First-principles data

r²SCAN ΔSCF on r²SCAN+rVV10 geometries predicts that a C atom (in a molecule with no bond to the surface; bonded to 3 C) of intact adsorbed benzaldehyde on amorphous SiO2 with a surface OH density of 4.1 nm⁻² (coverage 0.69 per nm²) (remark: its lab check passed, but had no case like this; one small patch, and a learned potential made the glass; the surface is metastable, as it has a lower form; at best metastable, as a reacted form is lower) has a core-level C 1s binding energy (from the vacuum level of the adsorbate-free surface, calibrated to one measured line) of 290.73 eV.